First-principles data

Within GGA-PBE, the (001) surface of In in I4/mmm (8.6 Å film) (remark: doubtful: it includes the strain energy of another functional's geometry) is found to have a surface energy of 0.37 J/m2. In experiments on In (I4/mmm), the mean surface energy is 0.63 J/m² (generally measured just below the melting point).

Within EAM (force field), a (10-10)-oriented rhombohedral NiPt surface in R-3m, #166 (3.9 Å film) is found to have a surface energy of 2.66 J/m2.

Within r²SCAN, the (100) surface of Li4NiPdAs4 in C2/m (6.3 Å film) (remark: doubtful: it includes the strain energy of another functional's geometry) is found to have a surface energy of 0.34 J/m2.

Within GGA-PBEsol, the (001) surface of TiO2 in Pnma (9.0 Å film) is found to have a surface energy of 0.79 J/m2. Experiment gives TiO2 (rutile, P42/mnm) a mean surface energy of 2.2 J/m² (surface enthalpy).